DFT results

monoclinic Y2CoNiSn4 (Pm, no. 6)
functional: r²SCAN
resistivity times mean free path along worst axis: 87.9 ×10⁻¹⁶ Ω m²

tetragonal RhCu2Zn (I-4m2, no. 119)
functional: r²SCAN
resistivity times mean free path along worst axis: 11.8 ×10⁻¹⁶ Ω m²

tetragonal Ca2Ni4SiP3 (P4mm, no. 99)
functional: r²SCAN
resistivity times mean free path along worst axis: 13.7 ×10⁻¹⁶ Ω m²

tetragonal YSc2SiC (P4/mmm, no. 123)
functional: r²SCAN
resistivity times mean free path along worst axis: 21.4 ×10⁻¹⁶ Ω m²